Calculations on a (1 1 0)-oriented surface of Sn7TiO16 (Immm) (4 O termination above 4 Sn, from the bulk band edges) with r²SCAN yield an electron affinity (EA) of 6.04 eV.
Calculations on interstitial H in cubic Na2S with r²SCAN with HSE06 band edges yield a (+1/0) CTL above the VBM of 2.02 eV and a donor ionization energy (+1/0) of 1.51 eV.